DFT results

oxygen vacancy with 2 incorporated fluorine atoms near the interface of amorphous Al2O3 on amorphous SiO2, distance from interface 1 into the amorphous Al2O3: 0.6 Å by r2SCAN (remark: one site in one model; a lower structure may be missing; not checked against measurements) -> binding energy (positive if bound) relative to 2 separate atoms of interstitial F 4.7 Å into the amorphous SiO2 (Fermi level at the VBM of amorphous Al2O3) 4.05 eV